| Formula | Case | Theory | Remark | Isotropic hyperfine interaction with the ²⁹Si nucleus [MHz] | b(²⁹Si) (A∥ = a + 2b) [MHz] |
|---|---|---|---|---|---|
| elemental silicon | substitutional tantalum (TaSi), charge 0, spin 1/2, about D2d symmetry, nucleus: Si with 4 Si at 2.36 Å, 8.04 Å from the atom with the most spin, mean of 8 alike | PBEsol on HSE06 geometries | the isotropic part lacks core polarization | -2.20 | -0.11 |
| 4H-carborundum | chromium atom occupying a silicon lattice site (CrSi), 4H polytype, charge -1, spin 3/2, on the quasi-cubic site of Si, about Cs symmetry, nucleus: Si with 4 C at 1.85 to 1.91 Å, 3.12 Å from the atom with the most spin, mean of 2 alike | DD-PBE0 on HSE06 geometries | the isotropic part lacks core polarization | -10.2 | -0.69 |
| beta-trisilicon tetranitride | carbon–carbon complex (CN–CN), charge -1, spin 1/2, on the N site with 3 Si at a mean 1.73 Å and the N site with 3 Si at a mean 1.73 Å, about C3h symmetry, nucleus: Si with 4 N at 1.70 to 1.74 Å, 4.3 Å from the atom with the most spin, mean of 3 alike | r2SCAN on HSE06 geometries | this charge is never the stable one; the isotropic part lacks core polarization | 2.55 | 0.17 |